Simulation summary

Task: estimate the r²SCAN result for platinum diffusion by exchange with a vacancy in cubic nickel monoaluminide (space group Pm-3m, no. 221) (on Ni's site, paired with a vacancy of Ni).
Answer: μ(Pt) at the transition state 0.0 Bohr magnetons, relaxation volume at the saddle point 9.1 Å³ and nearest platinum-aluminum distance at the transition state 2.29 Å

Task: estimate the r²SCAN result for platinum diffusion by exchange with a vacancy in cubic titanium(III) nitride (space group Fm-3m, no. 225) (on N's site, paired with a vacancy of N).
Answer: Pt magnetic moment in the lowest-energy configuration 0.0 Bohr magnetons, relaxation volume in the lowest-energy state 15.9 Å³, d_min(Pt-Ti) in the lowest-energy configuration 2.36 Å and d_min(Pt-N) in the lowest-energy configuration 3.01 Å